Calculated properties

NaCaAsO4 [Pnma], +1.5% biaxial strain in the (001) plane by PBE (remark: without LO-TO splitting) → highest zone-center phonon frequency 828 cm-1
indium aluminum antimonide InAlSb₂ [R3m, rhombohedral], biaxially strained by -0.75% in the (0001) plane by PBEsol (remark: without LO-TO splitting) → highest zone-center phonon frequency 309 cm-1